[WC] Pd2Ge (P31m), Ti substituting for Pd (11-fold site), 1 in 18 (remark: doubtful: it includes the strain energy of another functional's geometry): substitution energy = 0.04 eV
[r²SCAN] NbRbCl6 (R-3, #148), (11-20)-oriented surface, 4.7-Å-thick slab: theoretical band gap = 2.68 eV
[LDA] RhAg2Zn5 (I4/mmm): density of states within about 0.2 eV of the Fermi level = 0.298 states/eV per atom
[PBEsol+D3(BJ)] AgTeCl2F4 (I4/mmm) (remark: doubtful: it includes the strain energy of another functional's geometry): energy of mixing from AgTeF6 and AgTeCl6 in the Fm-3m structure = -7.910 meV/atom